Relaxed structures from a DFT study of these cases:
- an N vacancy with added 2 H near the interface of SiO2 on the polar faces of Al0.25Ga0.75N
- an N vacancy near the interface of SiO2 on the polar faces of Al0.25Ga0.75N

They can include metastable forms and reference structures, such as a clean host or a free molecule. Learned potentials proposed many of the starting structures, and made any amorphous part.

A periodic cell (Al20Ga59H8N74O73Si33, charge +5), relaxed in r2SCAN:
267
Lattice="11.4786 0 0 -0.4415 11.4701 0 0.8757 -0.6175 24.9292" pbc="T T T"
N 8.478 7.147 0.476
N 2.291 8.796 0.455
N 4.604 11.034 0.604
N 9.39 4.125 0.69
N 3.282 5.679 0.719
N 0.149 6.41 0.704
N 5.403 7.895 0.691
N 6.228 4.86 0.754
N 10.737 9.523 0.84
N 1.87 0.387 0.879
N 10.357 1.104 0.945
N 7.209 1.867 0.892
N 1.021 3.36 0.851
N 7.759 10.29 0.857
N 4.119 2.659 0.978
Ga 8.017 5.376 1.228
Ga 1.909 6.989 1.247
Ga 10.277 7.672 1.204
Ga 4.079 9.262 1.183
Al 1.036 10.028 1.244
Ga 6.774 0.047 1.339
Ga 3.728 0.813 1.298
Ga 11.143 4.664 1.32
Ga 7.203 8.474 1.28
Al 0.578 1.626 1.449
Ga 9 2.363 1.395
Ga 2.768 3.943 1.412
Al 5.002 6.134 1.365
Al 9.472 10.819 1.411
Ga 5.898 3.14 1.493
N 8.02 5.404 3.245
N 10.262 7.671 3.211
N 1.085 9.936 3.19
N 6.76 0.042 3.345
N 3.713 0.811 3.329
N 0.611 1.607 3.332
N 11.161 4.641 3.289
N 4.99 6.168 3.288
N 1.961 6.958 3.264
N 7.151 8.435 3.251
N 4.097 9.182 3.254
N 9.435 10.749 3.306
N 8.957 2.363 3.364
N 5.893 3.164 3.428
N 2.791 3.954 3.37
Ga 1.917 0.274 3.831
Ga 0.15 6.432 3.843
Al 5.423 7.93 3.83
Al 2.356 8.704 3.845
Ga 10.768 9.448 3.825
Ga 10.307 1.077 3.896
Ga 7.195 1.844 3.944
Ga 4.104 2.628 3.916
Ga 1.02 3.396 3.934
Ga 9.38 4.174 3.894
Al 6.31 4.933 3.906
Al 3.248 5.698 3.898
Ga 8.504 7.171 3.863
Ga 7.663 10.21 3.872
Ga 4.558 10.968 3.857
N 1.901 0.276 5.811
N 6.318 4.912 5.838
N 3.222 5.689 5.847
N 8.506 7.184 5.847
N 5.422 7.949 5.766
N 2.375 8.664 5.796
N 10.762 9.448 5.806
N 10.296 1.053 5.869
N 7.176 1.805 5.923
N 4.095 2.622 5.902
N 0.992 3.39 5.906
N 9.433 4.17 5.868
N 0.168 6.386 5.858
N 7.629 10.233 5.872
N 4.588 10.952 6.072
Al 6.841 0.047 6.401
Ga 3.614 0.851 6.384
Ga 0.59 1.567 6.427
Ga 8.98 2.369 6.403
Al 11.165 4.639 6.433
Al 1.897 6.913 6.393
Ga 10.285 7.673 6.417
Al 4.106 9.105 6.366
Ga 1.04 9.96 6.409
Ga 9.432 10.713 6.406
Ga 5.872 3.142 6.475
Ga 2.763 3.904 6.473
Ga 8.079 5.407 6.5
Ga 5.008 6.183 6.476
Ga 7.172 8.433 6.464
N 8.964 2.345 8.348
N 1.911 6.883 8.329
N 4.158 9.106 8.341
Ga 4.553 10.955 8.258
N 6.805 0.038 8.424
N 0.637 1.501 8.404
N 11.161 4.584 8.354
N 10.25 7.688 8.39
N 1.064 10.013 8.397
N 9.424 10.693 8.397
N 3.65 0.811 8.461
N 5.824 3.16 8.498
N 2.808 3.821 8.52
N 8.028 5.375 8.49
N 5.054 6.192 8.523
N 7.117 8.405 8.483
Ga 10.286 1.055 8.883
Ga 7.213 1.887 8.923
Ga 0.09 6.388 8.903
Ga 2.357 8.682 8.89
Al 1.921 0.275 9.024
Al 4.119 2.549 9.019
Ga 0.972 3.297 8.995
Ga 9.397 4.101 9.031
Ga 3.272 5.65 8.97
Ga 10.781 9.439 8.995
Ga 7.675 10.158 8.961
Al 6.315 4.905 9.118
Ga 8.504 7.165 9.105
Al 5.418 7.945 9.165
H 4.141 11.076 10.466
N 10.241 1.082 10.794
N 11.595 6.396 10.832
N 2.347 8.592 10.841
N 7.221 1.847 10.932
N 1.894 0.273 10.961
N 4.077 2.546 10.985
N 9.409 3.996 10.983
N 10.807 9.474 11.004
N 7.674 10.19 11.041
N 0.961 3.193 11.079
N 6.317 4.879 11.098
N 3.199 5.66 11.071
N 8.51 7.183 11.076
Ga 6.869 0.061 11.206
Al 1.821 6.867 11.168
N 5.335 8.032 11.221
Ga 2.711 3.856 11.262
Ga 9.5 10.78 11.366
O 4.503 10.904 11.358
Ga 5.849 3.072 11.531
Ga 11.162 4.62 11.547
Al 0.443 1.388 11.561
Al 9.003 2.255 11.576
Ga 1.126 9.933 11.555
Ga 8.168 5.347 11.691
Ga 10.321 7.664 11.714
Ga 4.998 6.146 11.841
Ga 7.217 8.424 11.827
Al 3.851 9.088 11.814
Ga 3.352 1.028 11.956
O 11.427 0.604 13.08
O 2.59 9.65 13.086
O 9.003 1.676 13.249
O 11.43 5.197 13.246
H 10.585 7.869 13.209
O 5.847 2.046 13.272
H 6.811 1.904 13.412
O 8.733 5.234 13.402
H 3.342 0.961 13.467
O 5.068 5.996 13.649
O 7.516 8.727 13.631
Si 10.149 0.839 14.087
Si 10.135 5.321 14.194
O 9.065 10.8 14.368
O 3.601 7.884 14.573
Si 3.008 9.377 14.692
Si 7.929 9.711 14.809
O 4.208 10.453 14.808
Si 5.353 2.503 14.877
O 3.811 2.94 14.912
O 6.415 3.701 14.957
Si 4.221 6.423 14.964
O 2.954 5.387 15.1
O 10.102 6.714 15.09
O 10.257 4.126 15.251
O 10.693 1.557 15.41
O 6.699 10.473 15.49
O 1.247 3.286 15.617
O 5.708 1.202 15.732
Si 2.736 3.909 15.746
O 1.898 9.499 15.826
O 7.774 5.823 15.894
Si 5.24 11.05 15.909
Si 11.155 3.019 15.984
O 8.636 8.722 16.117
Si 7.226 4.298 16.222
Si 8.944 6.918 16.166
O 5.056 6.574 16.363
O 8.277 3.185 16.697
O 10.991 9.815 16.655
Si 1.022 9.451 17.211
O 3.152 3.961 17.275
Si 9.543 9.726 17.335
O 4.737 10.603 17.347
O 6.103 4.41 17.371
O 9.1 -0.413 17.532
O 10.739 3.092 17.554
O 9.385 6.754 17.683
Si 5.598 5.895 17.783
O 1.027 7.992 17.923
Si 9.18 3.153 18.063
O 1.532 10.595 18.239
O 6.912 6.548 18.51
Si 3.143 4.69 18.728
O 4.383 5.743 18.806
O 9.72 9.09 18.785
Si 5.344 -0.396 18.916
Si 8.462 0.265 18.939
O 8.825 1.834 18.91
O 8.768 4.504 18.866
O 1.809 5.591 18.896
Si 8.453 6.099 18.88
O 6.897 0.007 19
O 4.493 0.965 19.116
Si 1.386 7.113 19.278
O 3.367 3.47 19.735
Si 1.712 -0.323 19.773
O 4.459 9.792 19.807
O 2.111 1.221 19.993
O 2.636 7.853 19.971
Si 3.584 1.913 20.095
O 11.185 10.942 20.071
O 9.091 -0.492 20.222
Si 9.909 9.978 20.169
O 8.912 6.701 20.278
O 11.582 6.972 20.27
Si 3.274 9.139 20.723
O 2.123 10.277 20.827
Si 10.212 7.243 21.083
O 10.05 8.848 21.288
O 4.343 1.958 21.513
O 5.786 -0.225 22.054
O 3.644 8.669 22.234
O 10.114 6.511 22.547
Si 5.235 1.179 22.597
O 5.357 4.185 23.215
O 1.565 7.28 23.227
O 6.117 8.631 23.183
O 11.463 4.266 23.28
O 2.745 4.654 23.341
O 6.43 1.926 23.41
O 10.169 1.893 23.392
O 8.779 4.123 23.393
O 7.379 6.24 23.382
O 1.534 0.848 23.509
O 4.647 6.596 23.542
Si 2.708 8.345 23.54
Ga 6.002 10.377 23.49
O 8.187 -0.571 23.585
O 8.707 8.314 23.562
O 4.121 0.63 23.729
Ga 7.017 3.708 23.716
Ga 1.191 5.542 23.661
Si 8.94 6.723 23.658
O 2.004 9.824 23.707
O 10.324 10.326 23.656
Si 10.199 3.443 23.79
Si 4.194 5.048 23.831
Si 6.127 7.214 23.827
Ga 11.265 0.576 23.878
Si 2.71 -0.083 24.034
Si 8.842 9.836 24.005
H 11.555 8.999 24.747
H 8.043 1.221 24.793
H 1.929 2.729 24.753
H 5.1 2.079 24.891

A periodic cell (Al20Ga59H8N74O73Si33, charge +5), relaxed in r2SCAN:
267
Lattice="11.4786 0 0 -0.4415 11.4701 0 0.8757 -0.6175 24.9292" pbc="T T T"
N 2.275 8.805 0.45
N 8.466 7.156 0.48
N 4.586 11.039 0.581
N 9.374 4.133 0.681
N 6.214 4.871 0.747
N 3.268 5.691 0.712
N 0.135 6.42 0.697
N 5.392 7.904 0.677
N 1.005 3.37 0.842
N 10.723 9.533 0.836
N 7.743 10.295 0.841
N 1.855 0.396 0.869
N 10.341 1.112 0.938
N 7.191 1.876 0.871
N 4.102 2.67 0.966
Ga 8.002 5.383 1.22
Ga 1.895 6.999 1.239
Ga 10.263 7.682 1.199
Ga 4.066 9.27 1.18
Al 1.022 10.039 1.24
Ga 6.755 0.056 1.321
Ga 3.715 0.821 1.288
Ga 11.126 4.673 1.308
Ga 7.185 8.484 1.273
Al 0.563 1.634 1.438
Ga 8.978 2.369 1.38
Ga 2.754 3.953 1.401
Al 4.988 6.146 1.356
Al 9.452 10.827 1.4
Ga 5.881 3.147 1.48
N 7.998 5.412 3.232
N 10.242 7.682 3.206
N 7.124 8.446 3.242
N 4.072 9.191 3.232
N 1.064 9.946 3.19
N 6.734 0.053 3.309
N 3.692 0.82 3.303
N 0.592 1.616 3.322
N 8.93 2.374 3.349
N 11.137 4.653 3.278
N 4.97 6.18 3.281
N 1.941 6.97 3.26
N 9.408 10.758 3.297
N 5.872 3.172 3.416
N 2.773 3.965 3.36
Ga 1.905 0.288 3.822
Ga 0.133 6.441 3.828
Ga 8.475 7.181 3.841
Al 5.393 7.947 3.824
Al 2.342 8.717 3.839
Ga 10.744 9.462 3.811
Ga 10.281 1.091 3.871
Ga 7.168 1.842 3.933
Ga 4.084 2.63 3.903
Ga 1 3.409 3.913
Ga 9.355 4.181 3.879
Al 6.288 4.939 3.891
Al 3.228 5.709 3.888
Ga 7.624 10.229 3.856
Ga 4.536 10.979 3.874
N 1.886 0.289 5.811
N 10.265 1.072 5.84
N 6.29 4.921 5.823
N 3.196 5.699 5.841
N 0.149 6.397 5.849
N 8.47 7.189 5.821
N 5.382 7.971 5.767
N 2.357 8.68 5.81
N 10.726 9.464 5.802
N 7.139 1.8 5.915
N 4.072 2.62 5.888
N 0.968 3.407 5.882
N 9.403 4.178 5.854
N 7.575 10.255 5.857
N 4.553 10.96 5.946
Al 6.748 0.043 6.411
Ga 3.635 0.825 6.378
Ga 0.562 1.585 6.384
Ga 8.939 2.374 6.383
Ga 2.743 3.903 6.446
Al 11.136 4.645 6.41
Al 1.879 6.926 6.385
Ga 10.249 7.673 6.371
Ga 7.144 8.448 6.437
Al 4.095 9.172 6.374
Ga 1.011 9.975 6.379
Ga 9.375 10.741 6.362
Ga 5.846 3.148 6.457
Ga 8.048 5.414 6.482
Ga 4.984 6.197 6.453
N 8.925 2.354 8.331
N 11.127 4.592 8.331
N 10.203 7.675 8.338
N 9.352 10.729 8.349
N 6.727 0.046 8.419
N 3.617 0.841 8.416
N 0.589 1.536 8.355
N 1.89 6.896 8.352
N 4.135 9.144 8.364
N 1.014 10.023 8.416
N 5.805 3.173 8.485
N 2.783 3.831 8.495
N 7.999 5.38 8.477
N 5.035 6.198 8.501
N 7.1 8.414 8.454
Ga 4.484 10.981 8.625
Al 1.884 0.334 8.932
Ga 10.254 1.076 8.854
Ga 7.181 1.887 8.925
Ga 11.522 6.393 8.868
Ga 2.337 8.696 8.855
Ga 10.67 9.44 8.876
Ga 7.611 10.18 8.94
Al 4.1 2.57 8.991
Ga 0.946 3.318 8.97
Ga 9.364 4.104 9.017
Ga 3.266 5.642 8.95
Al 6.292 4.91 9.111
Ga 8.469 7.165 9.086
Al 5.413 7.942 9.131
N 10.234 1.091 10.771
N 11.566 6.413 10.793
N 1.861 0.318 10.855
N 7.198 1.822 10.928
N 2.306 8.648 10.899
N 10.658 9.464 10.876
N 4.074 2.539 10.953
N 0.944 3.216 11.04
N 9.385 3.993 10.972
N 7.597 10.212 11.009
N 6.291 4.888 11.112
N 3.184 5.66 11.056
Al 1.805 6.867 11.07
N 8.492 7.175 11.062
N 5.347 8.026 11.144
Ga 0.951 9.993 11.1
Ga 6.717 0.04 11.209
O 4.475 10.901 11.246
Ga 2.707 3.835 11.252
Ga 9.399 10.801 11.287
Al 0.446 1.416 11.534
Ga 5.841 3.064 11.512
Ga 11.144 4.629 11.517
Al 8.979 2.242 11.563
Ga 8.153 5.344 11.695
Ga 10.296 7.668 11.68
Al 3.956 9.187 11.653
Ga 3.49 0.86 11.773
Ga 4.973 6.177 11.829
Ga 7.214 8.438 11.796
O 11.477 0.669 13.063
H 2.157 8.713 13.137
O 9.014 1.66 13.237
O 11.432 5.221 13.207
H 10.629 7.928 13.157
H 3.418 0.757 13.294
O 5.898 2.074 13.291
O 2.91 9.295 13.305
H 6.865 1.919 13.399
O 8.742 5.228 13.403
O 5.016 6.293 13.644
O 7.555 8.724 13.603
Si 10.189 0.836 14.056
Si 10.153 5.307 14.182
O 9.14 10.773 14.319
Si 8.01 9.688 14.783
Si 5.416 2.483 14.899
O 3.854 2.825 14.944
O 4.323 10.45 14.904
O 6.408 3.736 15.036
Si 3.199 9.323 15.028
O 3.07 5.286 15.077
Si 4.3 6.37 15.094
O 10.135 6.701 15.08
O 10.323 4.106 15.226
O 3.616 7.83 15.272
O 10.711 1.533 15.401
O 6.811 10.468 15.5
O 1.304 3.238 15.594
O 5.852 1.21 15.76
Si 2.799 3.83 15.752
O 1.91 9.661 15.89
Si 11.21 2.986 15.958
O 7.876 5.741 15.966
Si 5.388 11.072 15.968
O 8.683 8.697 16.119
Si 9.006 6.885 16.191
Si 7.304 4.225 16.296
O 5.249 6.318 16.409
O 8.377 3.098 16.692
O 10.986 9.851 16.691
O 3.203 3.927 17.284
Si 1.014 9.521 17.265
Si 9.539 9.712 17.371
O 4.873 10.625 17.401
O 10.837 3.057 17.536
O 6.27 4.266 17.536
O 8.617 11.014 17.587
O 9.462 6.761 17.707
Si 5.718 5.751 17.885
O 1.054 8.049 17.949
Si 9.286 3.101 18.062
O 1.51 10.66 18.295
O 7.005 6.472 18.584
Si 3.169 4.678 18.729
O 8.9 4.468 18.844
O 1.866 5.631 18.837
O 9.754 9.081 18.819
O 8.95 1.803 18.947
O 4.458 5.665 18.857
Si 8.561 6.054 18.902
Si 5.376 -0.349 18.975
Si 8.485 0.261 19.003
O 6.905 0.131 19.112
O 4.451 0.971 19.123
Si 1.442 7.138 19.277
Si 1.701 -0.306 19.843
O 3.311 3.47 19.758
O 4.486 9.825 19.838
O 2.705 7.861 19.961
O 2.099 1.23 20.093
Si 3.57 1.924 20.128
O 11.176 10.954 20.142
Si 9.924 9.958 20.212
O 9.014 6.641 20.305
O 11.665 6.968 20.302
O 8.643 10.929 20.272
Si 3.303 9.151 20.742
O 2.128 10.262 20.853
Si 10.29 7.221 21.116
O 10.098 8.819 21.314
O 4.376 1.99 21.515
O 5.777 -0.216 22.058
O 3.654 8.676 22.253
Si 5.24 1.191 22.606
O 10.161 6.508 22.589
O 5.347 4.186 23.215
O 1.559 7.288 23.218
O 6.133 8.63 23.156
O 11.471 4.249 23.28
O 2.738 4.669 23.331
O 6.437 1.934 23.415
O 10.15 1.897 23.385
O 8.777 4.135 23.382
O 7.386 6.244 23.375
O 1.52 0.856 23.499
O 4.65 6.6 23.532
O 8.716 8.314 23.547
Si 2.696 8.356 23.544
Ga 5.99 10.371 23.486
O 8.176 -0.572 23.568
O 10.313 10.334 23.645
O 4.105 0.648 23.718
Ga 7.013 3.723 23.712
Ga 1.179 5.549 23.655
Si 8.947 6.726 23.66
O 1.99 9.835 23.698
Si 10.191 3.446 23.783
Si 4.187 5.057 23.825
Si 6.129 7.218 23.815
Ga 11.251 0.583 23.87
Si 2.697 -0.072 24.026
Si 8.832 9.838 23.993
H 1.912 2.738 24.744
H 11.541 9.009 24.742
H 8.022 1.236 24.773
H 5.081 2.097 24.881

A periodic cell (Al20Ga59H8N74O73Si33, charge +5), relaxed in r2SCAN:
267
Lattice="11.4786 0 0 -0.4415 11.4701 0 0.8757 -0.6175 24.9292" pbc="T T T"
N 8.463 7.174 0.493
N 2.277 8.822 0.462
N 4.585 11.048 0.582
N 9.374 4.15 0.676
N 3.268 5.71 0.727
N 0.129 6.44 0.693
N 5.391 7.922 0.692
N 0.999 3.39 0.834
N 6.21 4.894 0.756
N 10.722 9.553 0.826
N 7.748 10.307 0.841
N 1.849 0.416 0.865
N 10.342 1.131 0.922
N 7.192 1.9 0.855
N 4.096 2.692 0.949
Ga 8.003 5.397 1.217
Ga 1.887 7.018 1.236
Ga 10.263 7.706 1.196
Ga 4.066 9.287 1.191
Al 1.017 10.063 1.236
Ga 6.759 0.081 1.297
Ga 3.71 0.844 1.27
Ga 11.122 4.693 1.304
Ga 7.182 8.503 1.286
Al 0.559 1.656 1.433
Ga 8.979 2.387 1.371
Ga 2.747 3.968 1.396
Al 4.987 6.169 1.371
Al 9.457 10.85 1.393
Ga 5.876 3.161 1.469
N 8 5.442 3.224
N 10.239 7.719 3.202
N 1.054 9.982 3.184
N 6.732 0.093 3.279
N 3.682 0.858 3.282
N 0.586 1.647 3.317
N 8.928 2.405 3.338
N 2.765 3.991 3.348
N 11.133 4.686 3.272
N 4.968 6.22 3.314
N 1.929 7.004 3.251
N 7.113 8.479 3.273
N 4.072 9.219 3.266
N 9.409 10.794 3.285
N 5.864 3.197 3.399
Ga 1.903 0.323 3.821
Ga 0.123 6.474 3.826
Ga 8.482 7.206 3.831
Al 2.321 8.752 3.829
Ga 10.736 9.501 3.816
Ga 7.625 10.285 3.833
Ga 10.277 1.125 3.872
Ga 7.165 1.874 3.922
Ga 4.077 2.661 3.899
Ga 0.993 3.44 3.909
Ga 9.355 4.21 3.877
Al 6.296 4.955 3.873
Al 3.203 5.735 3.868
Al 5.388 7.984 3.852
Ga 4.537 11.035 3.855
N 1.883 0.332 5.81
N 10.257 1.119 5.837
N 9.396 4.224 5.85
N 6.305 4.933 5.795
N 3.16 5.73 5.81
N 0.142 6.44 5.844
N 8.483 7.222 5.808
N 2.323 8.729 5.788
N 10.702 9.515 5.809
N 7.573 10.331 5.82
N 7.136 1.839 5.894
N 4.063 2.667 5.882
N 0.953 3.45 5.873
N 5.374 8.017 5.949
N 4.548 11.031 5.887
Al 4.021 9.298 6.318
Al 6.732 0.093 6.417
Ga 3.633 0.873 6.39
Ga 0.553 1.63 6.381
Ga 8.926 2.419 6.385
Al 11.128 4.69 6.415
Ga 4.947 6.129 6.368
Al 1.866 6.975 6.379
Ga 10.256 7.718 6.383
Ga 7.246 8.545 6.385
Ga 0.984 10.027 6.392
Ga 9.359 10.802 6.387
Ga 5.846 3.168 6.468
Ga 2.723 3.934 6.451
Ga 8.045 5.454 6.49
N 0.579 1.59 8.34
N 8.905 2.415 8.319
N 11.121 4.653 8.334
N 1.887 6.96 8.333
N 10.188 7.729 8.345
Al 5.407 7.983 8.317
N 4.078 9.259 8.314
N 6.706 0.104 8.385
N 3.614 0.895 8.417
N 5.012 6.201 8.439
N 7.138 8.523 8.433
N 0.988 10.072 8.424
N 9.302 10.79 8.371
N 5.8 3.222 8.474
N 2.769 3.894 8.486
N 7.981 5.446 8.48
Ga 4.49 11.064 8.742
Al 1.875 0.392 8.928
Ga 10.237 1.14 8.851
Ga 11.522 6.456 8.877
Ga 2.317 8.749 8.882
Ga 10.625 9.506 8.896
Ga 7.171 1.923 8.962
Al 4.093 2.634 8.999
Ga 0.936 3.367 8.975
Ga 9.353 4.156 9.018
Ga 3.239 5.706 8.965
Al 6.282 4.949 9.129
Ga 8.449 7.23 9.101
Ga 7.554 10.3 9.063
N 10.231 1.182 10.744
N 1.857 0.379 10.829
N 11.564 6.491 10.797
N 7.224 1.917 10.909
N 4.059 2.621 10.932
N 2.304 8.718 10.918
N 10.617 9.537 10.883
N 0.937 3.261 11.043
N 9.389 4.069 10.968
N 6.284 4.937 11.121
N 3.18 5.731 11.067
N 8.45 7.267 11.07
Ga 0.917 10.07 11.078
Al 1.796 6.938 11.155
N 7.527 10.372 11.167
Ga 2.696 3.892 11.261
O 4.431 10.997 11.329
Ga 9.404 10.921 11.385
Al 0.436 1.441 11.515
Ga 11.149 4.69 11.508
Al 8.975 2.31 11.572
Ga 5.845 3.08 11.601
Ga 6.668 0.283 11.658
Ga 8.152 5.408 11.701
Ga 10.276 7.741 11.682
Ga 3.471 0.979 11.82
Al 3.832 9.346 11.834
Ga 4.953 6.12 11.939
Ga 7.256 8.561 11.898
N 5.272 8.132 12.03
O 11.405 0.466 12.954
O 5.697 1.798 13.066
H 5.331 8.076 13.059
O 9.077 1.611 13.202
O 11.566 5.27 13.186
H 10.628 7.964 13.165
H 1.837 9.005 13.232
H 3.116 0.903 13.305
O 8.881 5.302 13.358
O 2.651 9.509 13.366
O 5.068 5.837 13.73
O 7.645 8.627 13.702
Si 10.192 0.757 14.037
Si 10.281 5.299 14.16
O 9.12 10.735 14.395
Si 5.518 2.299 14.644
O 6.601 3.508 14.764
O 3.635 7.71 14.82
O 4.399 10.276 14.843
O 3.994 2.798 14.933
Si 8.047 9.612 14.877
Si 3.206 9.225 14.985
O 10.424 4.015 15.111
Si 4.278 6.232 15.082
O 10.248 6.632 15.133
O 3.023 5.21 15.218
O 10.803 1.449 15.338
O 5.902 1.077 15.621
O 1.386 3.088 15.554
O 6.822 10.299 15.629
Si 2.88 3.682 15.768
Si 11.283 2.905 15.899
O 7.895 5.676 15.851
Si 5.391 10.975 15.944
O 2.051 9.466 16.023
Si 7.329 4.122 16.079
O 8.759 8.599 16.149
Si 9.045 6.782 16.171
O 5.181 6.422 16.42
O 8.415 3.065 16.613
O 11.078 9.726 16.683
O 6.192 4.207 17.225
O 3.186 3.732 17.328
Si 1.075 9.406 17.336
Si 9.629 9.602 17.362
O 4.761 10.606 17.36
O 10.859 2.993 17.466
O 8.714 10.911 17.546
O 9.466 6.625 17.693
Si 5.72 5.655 17.782
Si 9.304 3.017 17.986
O 1.085 7.952 18.037
O 1.524 10.585 18.335
O 7.017 6.295 18.535
Si 3.186 4.557 18.726
O 8.956 1.701 18.845
O 8.911 4.336 18.842
O 4.504 5.506 18.801
O 9.833 8.987 18.816
Si 5.369 -0.412 18.939
Si 8.511 0.157 18.925
O 1.907 5.54 18.863
Si 8.572 5.917 18.884
O 6.929 -0.01 18.988
O 4.498 0.929 19.169
Si 1.482 7.029 19.345
O 3.301 3.403 19.812
O 4.482 9.769 19.824
Si 1.708 -0.38 19.878
O 2.749 7.753 20.031
O 2.126 1.147 20.13
Si 3.586 1.863 20.16
Si 9.939 9.882 20.204
O 8.645 10.84 20.217
O 11.181 10.895 20.179
O 9.031 6.534 20.279
O 11.694 6.86 20.357
Si 3.325 9.087 20.757
O 2.123 10.166 20.873
Si 10.287 7.137 21.108
O 10.09 8.736 21.302
O 4.381 1.971 21.548
O 5.802 -0.222 22.053
O 3.686 8.677 22.287
Si 5.263 1.177 22.618
O 10.143 6.471 22.601
O 5.341 4.18 23.233
O 1.568 7.296 23.224
O 6.157 8.626 23.156
O 11.479 4.249 23.276
O 6.452 1.934 23.423
O 10.154 1.905 23.379
O 8.774 4.134 23.387
O 2.738 4.676 23.35
O 7.386 6.244 23.395
O 1.532 0.863 23.481
O 4.657 6.603 23.545
O 8.729 8.319 23.547
Ga 5.993 10.362 23.486
O 8.176 -0.568 23.578
Si 2.702 8.364 23.557
O 10.315 10.345 23.626
O 4.129 0.621 23.729
Ga 7.012 3.73 23.716
Ga 1.177 5.558 23.652
Si 8.944 6.732 23.673
O 1.988 9.838 23.706
Si 10.193 3.454 23.779
Si 4.188 5.063 23.839
Si 6.133 7.222 23.827
Ga 11.261 0.593 23.853
Si 2.701 -0.067 24.023
Si 8.839 9.844 23.989
H 1.906 2.763 24.736
H 11.542 9.027 24.733
H 8.024 1.266 24.756
H 5.073 2.128 24.865
